Simulation summary

At the PBE level, a (010)-oriented surface of TaNb$_{3}$O$_{8}$ (#65) (10.5 Å slab) shows a mean NN distance of 1.973 angstrom, a vertical distance between the film's topmost and bottommost nuclei of 9.604 angstrom and a smallest interatomic separation of 1.859 angstrom. At the PBE level, the (100) surface of GeSiO4 (P-421m) (6.5 Å film) shows a mean NN distance of 1.771 angstrom, a vertical distance between the film's topmost and bottommost nuclei of 6.246 angstrom and a smallest interatomic separation of 1.712 angstrom.